GGA-PBEsol predicts that the band of the O-H stretch of OH bonded to Ga and In (one mode per cell) at the reacting site after the step O-H* + O-AlCl2* → (O)2AlCl* + HCl (earlier: AlCl3 monomer binds at O-H and loses Cl as HCl) on amorphous InGaZnO4 with 6.9 OH per nm² (1.2 nm² cell) (remark: such values missed their lab check in r2SCAN+rVV10; one small patch, and a learned potential made the glass; other bonds also changed, which the equation doesn't show; the product may have lower forms) has a harmonic wavenumber of 3694 cm⁻¹. GGA-PBEsol predicts that the band of the symmetric Ir-C stretch of CH bonded to two C and Ir (one mode per cell) at the reacting site after the step O-H* + Ir(MeCp)(chd) → O-Ir(chd)* + MeCpH (chd = 1,3-cyclohexadiene) on alpha-cristobalite SiO2 (101) surface carrying 4.9 × 10¹⁴ single silanols/cm² (slab model with a cell area of 1.6 nm²) (remark: such values missed their lab check in r2SCAN+rVV10; the product may have lower forms) has a harmonic wavenumber of 430 cm⁻¹. rev-vdW-DF2 predicts that the band of the N-H stretch of weakly hydrogen-bonded NH bonded to two Si (3 modes per cell) at the reacting site before the step N-H* + HfBr4 → N-HfBr3* + HBr on β-Si3N4(0001) with NH2 and NH coverages of 6.0 and 6.0 nm⁻² (slab model with a cell area of 1.5 nm²) (remark: such values missed their lab check in r2SCAN+rVV10) has an intensity-weighted harmonic frequency ΣI_iω_i/ΣI_i of 3260 cm⁻¹.